Compound & Space group & System & Method & Result \\
\hline
orthorhombic SnV5 & #65 & - & mBEEF & density of states within about 0.4 eV of the Fermi level 0.913 states/eV per atom \\
tetragonal ThAsS & #129 & neutral V_S, simulation box of 24 atoms & SG4 & density of states within about 0.4 eV of the Fermi level 0.462 states/eV per atom \\
ZrIrPt2 & P4/mmm & neutral N interstitial, 32-atom cell, from the pure elements & PBEsol & formation energy 1.9 eV \\
orthorhombic Al4Ga3P7 & #44 & Zn_Al (site 1 of 2), 1-in-8 replacement & MACE-MPA-0+D3(BJ) (machine-learned potential) & substitution energy 0.7 eV \\